| Formula | System | Theory | Remark | Result |
|---|---|---|---|---|
| Si(110):H with a single H on every topmost Si atom | O atom (in C2H5O2; bonded to H and C) of reacted acetic acid (turned into C2H5O2 (with H from the slab, on Si)), surface coverage 0.80 nm⁻² | r²SCAN+rVV10 | other products may be lower | bond length O-H 0.97 Å; bond length O-C 1.41 Å; height above the adsorbate-free surface's top heavy atom 2.8 Å |
| α-cristobalite SiO2(101) slab with single (Q3) silanols at a coverage of 4.9 nm⁻² | surface O atom (bonded to H, and to O of the adsorbate; accepting an H bond from O, donating an H bond to O; 0.1 Å above the adsorbate-free surface's top heavy atom) beside reacted atomic O (turned into HO2 (with OH from the slab, on Si)), surface coverage 0.61 nm⁻² | r²SCAN+rVV10 | other products may be lower | bond length O-H 0.98 Å; bond length O-O (to the adsorbate) 1.46 Å; hydrogen-bond length from H to its acceptor (accepted from O) 1.88 Å; hydrogen-bond length from H to its acceptor (donated to O) 1.84 Å |
| am-HfO2 with a surface OH concentration of 6.7 per nm² | surface O atom (bonded to H and Hf, and to Si of the adsorbate; 0.1 Å below the adsorbate-free surface's top heavy atom; one of 2 alike) beside intact adsorbed SiCl4, surface coverage 0.84 nm⁻² | r²SCAN+rVV10 | one small patch, and a learned potential made the glass; at best metastable, as a reacted form is lower | bond length O-H 0.97 Å; bond length O-Hf 2.19 Å; bond length O-Si (to the adsorbate) 1.81 Å |
| am-InGaZnO4 with a surface OH concentration of 6.9 per nm² | surface O atom (bonded to H and Ga, and to Ga of the adsorbate; donating an H bond to O; 0.2 Å below the adsorbate-free surface's top heavy atom) beside intact adsorbed GaEt3, surface coverage 0.86 nm⁻² | r²SCAN+rVV10 | one small patch, and a learned potential made the glass; the surface is metastable, as it has a lower form | bond length O-H 0.98 Å; bond length O-Ga 1.82 Å; bond length O-Ga (to the adsorbate) 2.07 Å; hydrogen-bond length from H to its acceptor (donated to O) 1.85 Å |
| hydroxylated wurtzite ZnO(0001) with a bridging OH density of 5.6 × 10¹⁴ cm⁻² | surface O atom (bonded to H and 2 Zn; accepting an H bond from O; 0.2 Å above the adsorbate-free surface's top heavy atom) beside the adsorbed product of the step O-H* + InMe3 → O-InMe2* + CH4, surface coverage 0.92 nm⁻² | r²SCAN+rVV10 | the slab has an unscreened polarization field; the product may have lower forms | bond length O-H 0.96 Å; shortest bond length O-Zn 2.06 Å; longest bond length O-Zn 2.08 Å; hydrogen-bond length from H to its acceptor (accepted from O) 2.06 Å |
| am-Al2O3 with a surface OH concentration of 7.2 per nm² | O atom (in a molecule with no bond to the surface; bonded to H and C; donating an H bond to O) of intact adsorbed CF3COOH, surface coverage 0.90 nm⁻² | r²SCAN+rVV10 | one small patch, and a learned potential made the glass; the surface is metastable, as it has a lower form; at best metastable, as a reacted form is lower | bond length O-H 1.12 Å; bond length O-C 1.27 Å; hydrogen-bond length from H to its acceptor (donated to O) 1.30 Å; height above the adsorbate-free surface's top heavy atom 0.8 Å |